DFT results

Formula & Symmetry & Case & Theory & Remark & Result \\
\hline
MgZn3S4 & #6 & As_{S} center (site 1 of 4), 1-in-16 replacement & GGA-PBEsol & - & lattice parameter along the a axis 6.247 angstrom; length of lattice vector b 3.865 angstrom; c 6.721 angstrom; average distance from the dopant site to its 4 nearest neighbors 2.470 angstrom; relative change in volume per atom 1.208 % \\
Bi2InSbTe6 & #6 & ultrathin sheet, 2 monolayers & PBE+D3 & doubtful & E_vac − E_CBM 5.01 eV \\
WMoSe3S & #156 & - & MACE-MPA-0+D3(BJ) (machine-learned potential) & - & K_0 56 GPa \\
Ti3CuAl2 & #10 & - & GGA-PBEsol & - & computed VBM–CBM gap 0.00 eV \\